Computed values

1. isolated slab with 6 metal-atom layers built from bulk P21/c Hf0.5Zr0.5O2 in the (010) orientation, Hf and Zr in alternate planes, with 2 NH3 taken up on each face per 27 Å² cell: r²SCAN+rVV10 (remark: not checked against measurements; sensitive to the arrangement of H) relative change in interlayer spacing from the bulk value for cation layers 1 and 2 (layer 1 at the face with the higher vacuum level) 0.0 %, relative change in interlayer spacing from the bulk value for cation layers 2 and 3 (layer 1 at the face with the higher vacuum level) 0.3 %, relative change in interlayer spacing from the bulk value for cation layers 3 and 4 (layer 1 at the face with the higher vacuum level) -0.1 %, relative change in interlayer spacing from the bulk value for cation layers 4 and 5 (layer 1 at the face with the higher vacuum level) 0.2 %, relative change in interlayer spacing from the bulk value for cation layers 5 and 6 (layer 1 at the face with the higher vacuum level) 0.0 %